Calculated properties

[r2SCAN+rVV10] BaGeF6(01-12) [R-3m]/MgWO4(110) [P2/c] stack: work of separation = 1.32 J/m², shortest distance across = 2.03 Å, interface dipole = -1.04 eV